Simulation summary

[r²SCAN+rVV10] (0001) surface of β-Si3N4 bearing 6.0 chlorine atoms and 6.0 NH groups per square nanometer, reaction Cl* + Hf(NEtMe)4 → NEtMe* + HfCl(NEtMe)3 (Hf(NEtMe)4 = tetrakis(ethylmethylamido)hafnium), A = 1.50 nm² per cell: length of the new N-Si bond in the product = 1.71 Å